First-principles data

CdAu2SiS3Se in Cm, #8 was studied in r2SCAN, where its absorption edge at α = 10 μm⁻¹ equals 2.660 eV, its optical reflectivity at a wavelength of 589 nm equals 27.07 %, its real part of the complex refractive index at 589 nm equals 3.157, its real part of the complex refractive index at 193 nm equals 2.092 and its imaginary part of the refractive index at 193 nm equals 1.743.
Within PBEsol, ZnBa3Se4 in R-3c, #167 is found to have an absorption edge at α = 10 μm⁻¹ of 2.862 eV, an optical reflectivity at a wavelength of 589 nm of 23.88 %, a real part of the complex refractive index at 589 nm of 2.910, an imaginary part of the refractive index at 589 nm of 0.054, a real part of the complex refractive index at 193 nm of 1.564 and an imaginary part of the refractive index at 193 nm of 2.158.
In experiments on AlCuS2 (chalcopyrite, I-42d), the refractive index is 2.4. Within HSE06, AlCuS2 in Cm, #8 is found to have an absorption edge at α = 10 μm⁻¹ of 3.103 eV, an optical reflectivity at a wavelength of 589 nm of 20.10 %, a real part of the complex refractive index at 589 nm of 2.625, an imaginary part of the refractive index at 589 nm of 0.026, a real part of the complex refractive index at 193 nm of 2.830 and an imaginary part of the refractive index at 193 nm of 1.186.
LaInCu2Te4 in P2/m (on the lattice of YInCu2Te4) was studied in HSE06, where its absorption edge at α = 10 μm⁻¹ equals 1.623 eV, its optical reflectivity at a wavelength of 589 nm equals 37.18 %, its real part of the complex refractive index at 589 nm equals 3.903, its imaginary part of the refractive index at 589 nm equals 0.902, its real part of the complex refractive index at 193 nm equals 1.483 and its imaginary part of the refractive index at 193 nm equals 2.126.
Within DD-r²SCANH, Al2LuLaO6 in P-3m1, #164 is found to have an absorption edge at α = 10 μm⁻¹ of 7.221 eV, an optical reflectivity at a wavelength of 589 nm of 9.189 %, a real part of the complex refractive index at 589 nm of 1.870, an imaginary part of the refractive index at 589 nm of 0.000, a real part of the complex refractive index at 193 nm of 2.181 and an imaginary part of the refractive index at 193 nm of 0.002.
Within DD-PBE0, chalcopyrite-type CuPN2 is found to have an absorption edge at α = 10 μm⁻¹ of 4.501 eV, an optical reflectivity at a wavelength of 589 nm of 16.30 %, a real part of the complex refractive index at 589 nm of 2.354, an imaginary part of the refractive index at 589 nm of 0.000, a real part of the complex refractive index at 193 nm of 2.525 and an imaginary part of the refractive index at 193 nm of 0.954.
Within AM05+U, Cu2B2S3Se in Pc, #7 (+3% strain applied along the [100] axis) is found to have an absorption edge at α = 10 μm⁻¹ of 3.103 eV, an optical reflectivity at a wavelength of 589 nm of 27.38 %, a real part of the complex refractive index at 589 nm of 3.195, an imaginary part of the refractive index at 589 nm of 0.001, a real part of the complex refractive index at 193 nm of 2.239 and an imaginary part of the refractive index at 193 nm of 1.651.
Pb2ZrSnO6 in P4/mmm was studied in r2SCAN, where its absorption edge at α = 10 μm⁻¹ equals 3.925 eV, its optical reflectivity at a wavelength of 589 nm equals 18.79 %, its real part of the complex refractive index at 589 nm equals 2.530, its imaginary part of the refractive index at 589 nm equals 0.000, its real part of the complex refractive index at 193 nm equals 2.370 and its imaginary part of the refractive index at 193 nm equals 1.968.
Within HSE06, SrPbHf2O6 in Imm2 is found to have an absorption edge at α = 10 μm⁻¹ of 5.074 eV, an optical reflectivity at a wavelength of 589 nm of 12.90 %, a real part of the complex refractive index at 589 nm of 2.121, an imaginary part of the refractive index at 589 nm of 0.000, a real part of the complex refractive index at 193 nm of 2.913 and an imaginary part of the refractive index at 193 nm of 0.833.
Li2TaBiO6 in R3 was studied in r2SCAN, where its absorption edge at α = 10 μm⁻¹ equals 2.680 eV, its optical reflectivity at a wavelength of 589 nm equals 20.17 %, its real part of the complex refractive index at 589 nm equals 2.631, its imaginary part of the refractive index at 589 nm equals 0.003, its real part of the complex refractive index at 193 nm equals 1.824 and its imaginary part of the refractive index at 193 nm equals 1.456.
Within r2SCAN, ordered AlP0.4As0.6 in I-4m2, #119 (under 2 GPa pressure) is found to have an absorption edge at α = 10 μm⁻¹ of 3.695 eV, an optical reflectivity at a wavelength of 589 nm of 25.85 %, a real part of the complex refractive index at 589 nm of 3.068, an imaginary part of the refractive index at 589 nm of 0.001, a real part of the complex refractive index at 193 nm of 1.538 and an imaginary part of the refractive index at 193 nm of 3.019.
As measured, unstrained NbKO3 (Amm2) has a refractive index of 2.3. cubic perovskite NbKO3 (+1% strain applied along the [001] axis) was studied in HISS, where its absorption edge at α = 10 μm⁻¹ equals 4.400 eV, its optical reflectivity at a wavelength of 589 nm equals 14.69 %, its real part of the complex refractive index at 589 nm equals 2.243, its imaginary part of the refractive index at 589 nm equals 0.000, its real part of the complex refractive index at 193 nm equals 2.344 and its imaginary part of the refractive index at 193 nm equals 1.339.
double perovskite Sr2AlTaO6 in Fm-3m (+1.5% biaxial strain in the (110) plane, other dimensions held) was studied in PBEsol, where its absorption edge at α = 10 μm⁻¹ equals 4.304 eV, its optical reflectivity at a wavelength of 589 nm equals 14.91 %, its real part of the complex refractive index at 589 nm equals 2.258, its imaginary part of the refractive index at 589 nm equals 0.000, its real part of the complex refractive index at 193 nm equals 2.012 and its imaginary part of the refractive index at 193 nm equals 0.669.
BaLi2SiO4 in I-42m, #121 (-2% (100) biaxial strain) was studied in evGW@r²SCAN, where its absorption edge at α = 10 μm⁻¹ equals 9.054 eV, its optical reflectivity at a wavelength of 589 nm equals 6.016 %, its real part of the complex refractive index at 589 nm equals 1.650, its imaginary part of the refractive index at 589 nm equals 0.000, its real part of the complex refractive index at 193 nm equals 1.786 and its imaginary part of the refractive index at 193 nm equals 0.000.
Within r2SCAN, AuCs5O2Te in P4/mmm, #123 (+1.5% strain applied along the [001] axis) is found to have an absorption edge at α = 10 μm⁻¹ of 2.732 eV, an optical reflectivity at a wavelength of 589 nm of 12.73 %, a real part of the complex refractive index at 589 nm of 2.109, an imaginary part of the refractive index at 589 nm of 0.023, a real part of the complex refractive index at 193 nm of 1.429 and an imaginary part of the refractive index at 193 nm of 0.946.
Within OFR2, H4GeNCl3 in R3, #146 is found to have an absorption edge at α = 10 μm⁻¹ of 3.265 eV, an optical reflectivity at a wavelength of 589 nm of 10.80 %, a real part of the complex refractive index at 589 nm of 1.979, an imaginary part of the refractive index at 589 nm of 0.000, a real part of the complex refractive index at 193 nm of 2.037 and an imaginary part of the refractive index at 193 nm of 0.530.
Within HSE06, SnCuLiMgSTe3 in P1, #1 is found to have an absorption edge at α = 10 μm⁻¹ of 2.296 eV, an optical reflectivity at a wavelength of 589 nm of 24.92 %, a real part of the complex refractive index at 589 nm of 2.957, an imaginary part of the refractive index at 589 nm of 0.312, a real part of the complex refractive index at 193 nm of 2.247 and an imaginary part of the refractive index at 193 nm of 1.966.
Within GW (G0W0 from HSE06), CdPb3Se4 in Amm2, #38 is found to have an absorption edge at α = 10 μm⁻¹ of 1.991 eV, an optical reflectivity at a wavelength of 589 nm of 44.65 %, a real part of the complex refractive index at 589 nm of 4.913, a real part of the complex refractive index at 193 nm of 1.109 and an imaginary part of the refractive index at 193 nm of 1.917.
Within r2SCAN, Al4GaP4As in R3m, #160 ([0001]–[11-20] shear strain: +1.2%) is found to have an absorption edge at α = 10 μm⁻¹ of 3.469 eV, an optical reflectivity at a wavelength of 589 nm of 26.59 %, a real part of the complex refractive index at 589 nm of 3.129, an imaginary part of the refractive index at 589 nm of 0.000, a real part of the complex refractive index at 193 nm of 1.612 and an imaginary part of the refractive index at 193 nm of 3.004.
W2Ca6N6O in R-3, #148 (under 9 GPa pressure) was studied in mTASK, where its absorption edge at α = 10 μm⁻¹ equals 2.881 eV, its optical reflectivity at a wavelength of 589 nm equals 18.29 %, its real part of the complex refractive index at 589 nm equals 2.494, its imaginary part of the refractive index at 589 nm equals 0.000, its real part of the complex refractive index at 193 nm equals 2.267 and its imaginary part of the refractive index at 193 nm equals 1.143.
Within r²SCAN+D4, CdLi4N2 in C2/m, #12 is found to have an absorption edge at α = 10 μm⁻¹ of 2.258 eV, an optical reflectivity at a wavelength of 589 nm of 28.14 %, a real part of the complex refractive index at 589 nm of 3.241, an imaginary part of the refractive index at 589 nm of 0.234, a real part of the complex refractive index at 193 nm of 1.378 and an imaginary part of the refractive index at 193 nm of 1.111.
cubic antiperovskite Ca3GeO (+3% (001) biaxial strain) was studied in HSE06, where its absorption edge at α = 10 μm⁻¹ equals 1.612 eV, its optical reflectivity at a wavelength of 589 nm equals 35.65 %, its real part of the complex refractive index at 589 nm equals 3.563, its imaginary part of the refractive index at 589 nm equals 1.152, its real part of the complex refractive index at 193 nm equals 0.843 and its imaginary part of the refractive index at 193 nm equals 1.310.
Within sX-LDA, Ga4PAsSb2 in Amm2, #38 (under 1.5 GPa pressure) is found to have an absorption edge at α = 10 μm⁻¹ of 1.875 eV, an optical reflectivity at a wavelength of 589 nm of 38.33 %, a real part of the complex refractive index at 589 nm of 4.118, an imaginary part of the refractive index at 589 nm of 0.717, a real part of the complex refractive index at 193 nm of 1.147 and an imaginary part of the refractive index at 193 nm of 2.576.
Within HSE06, LiNa2SbSe4 in I-4, #82 is found to have an absorption edge at α = 10 μm⁻¹ of 3.053 eV, an optical reflectivity at a wavelength of 589 nm of 16.96 %, a real part of the complex refractive index at 589 nm of 2.401, an imaginary part of the refractive index at 589 nm of 0.000, a real part of the complex refractive index at 193 nm of 1.927 and an imaginary part of the refractive index at 193 nm of 1.605.